Calculated properties

[r²SCAN+rVV10] LaAc2ThBi4 in P2/m: real part ε1 of the complex permittivity for 633 nm light = 11, optical dielectric constant (imaginary part, 633 nm) = 10
[r²SCAN] La6Sn2CO in Fm-3m: real part ε1 of the complex permittivity for 633 nm light = 6.4, optical dielectric constant (imaginary part, 633 nm) = 15